Calculated properties

Task: estimate the PBEsol + Kubo-Greenwood result for Ti randomly substituted for Al in Al in Fm-3m (defect-to-lattice-site ratio 2.9:100, frozen ions, orientationally averaged).
Answer: residual resistivity 14.1 μΩ cm and residual resistivity per defect concentration 4.9 μΩ cm per % of sites

Q: What does r²SCAN + Kubo-Greenwood on PBEsol geometries give for chemical (antisite) disorder in Ru-Al compound Ru2Al3 in I4/mmm (S = 0.50 on a scale from 0 (random) to 1 (ordered), ferromagnetic start, static atoms, directional average, majority and minority spin currents in parallel) (remark: not checked against measurements; spin mixing could raise it; a cell changed shape, which a film might not allow; this functional tends to overestimate metals' moments; relaxed without spin)?
A: The residual resistivity is 254 μΩ cm.

Task: estimate the LDA + Kubo-Greenwood on PBEsol geometries result for P randomly substituted for Al in Ru-Al compound RuAl in Pm-3m (mean over directions with stationary atoms, defect-to-lattice-site ratio 6.1:100, or 12% of the aluminum positions).
Answer: residual resistivity 9.6 μΩ cm and residual resistivity per defect concentration 1.6 μΩ cm per % of sites

Task: estimate the PBEsol + Kubo-Greenwood result for structurally amorphous Ru65Mo35 (melt-quench model, fixed atomic positions) (remark: the same calculation in r2SCAN missed its lab check on glasses; a learned potential made the glass).
Answer: residual resistivity 97.8 μΩ cm

Task: estimate the PBEsol + Kubo-Greenwood result for structurally amorphous Ru54Si36N10 (melt-quench model, fixed atomic positions) (remark: the same calculation in r2SCAN missed its lab check on glasses; quenched so fast that a real film may be bonded otherwise; a learned potential made the glass).
Answer: residual resistivity 237 μΩ cm

Task: estimate the PBEsol + Kubo-Greenwood result for W randomly substituted for Al in Al-Sc compound Al3Sc in Pm-3m (mean over directions with stationary atoms, defect-to-lattice-site ratio 12.0:100, or 16% of the aluminum positions).
Answer: residual resistivity 163 μΩ cm and residual resistivity per defect concentration 14 μΩ cm per % of sites

Task: estimate the r²SCAN + Kubo-Greenwood on PBEsol geometries result for Zr randomly substituted for Si in nickel silicide (NiSi) in Pnma (mean over directions with stationary atoms, defect-to-lattice-site ratio 3.1:100, or 6% of the silicon positions) (remark: many defects may have changed form on relaxing).
Answer: residual resistivity 78.1 μΩ cm and residual resistivity per defect concentration 25 μΩ cm per % of sites

Q: What does LDA + Kubo-Greenwood on PBEsol geometries give for structurally amorphous Ru30Si45N25 (melt-quench model, fixed atomic positions) (remark: the same calculation in r2SCAN missed its lab check on glasses; the true value may be far higher, owing to localization; glasses richer in Si come out far too low; quenched so fast that a real film may be bonded otherwise; a learned potential made the glass)?
A: The residual resistivity is 684 μΩ cm.

Task: estimate the r²SCAN + Kubo-Greenwood on PBEsol geometries result for Zr randomly substituted for Al in Cu-Al compound CuAl2 in I4/mcm (mean over directions with stationary atoms, defect-to-lattice-site ratio 6.2:100, or 9% of the aluminum positions) (remark: many defects may have changed form on relaxing; not fully relaxed).
Answer: residual resistivity 70.5 μΩ cm and residual resistivity per defect concentration 11 μΩ cm per % of sites

Task: estimate the PBEsol + Kubo-Greenwood result for randomly distributed C interstitials in Al-Zr compound Al3Zr in I4/mmm (D0_23 structure, 5.8 defects per 100 lattice sites, static lattice, orientationally averaged) (remark: not checked against measurements).
Answer: residual resistivity 43.0 μΩ cm and residual resistivity per defect concentration 7.5 μΩ cm per % of sites

Q: What does LDA + Kubo-Greenwood on PBEsol geometries give for structurally amorphous Ru24Mo36N40 (melt-quench model, fixed atomic positions) (remark: the same calculation in r2SCAN missed its lab check on glasses; a learned potential made the glass)?
A: The residual resistivity is 190 μΩ cm.

Task: estimate the r²SCAN + Kubo-Greenwood on PBEsol geometries result for Ir randomly substituted for Rh in Rh in Fm-3m (defect-to-lattice-site ratio 5.8:100, frozen ions, orientationally averaged) (remark: the extrapolation to zero broadening is over 20% unsure; may be somewhat high, as the method gives the perfect crystal a resistivity too; spin-orbit coupling, which is left out, would probably raise it).
Answer: residual resistivity 1.2 μΩ cm and residual resistivity per defect concentration 0.21 μΩ cm per % of sites